First-principles data

With r2SCAN molecular dynamics, we obtain for the recoil ejection of CH from the surface of diamond(100)-(2×1), with one H on each dimer atom (COM kick to CH along the outward normal, 3 C-C bonds to slab, group's C at depth 1.01 Å from topmost atom, A_cell = 1.01 nm², T = 0 K) (remark: not checked against measurements) an estimated outward kinetic energy of the ejected CH after a recoil of 15.74 eV of 0.44 eV.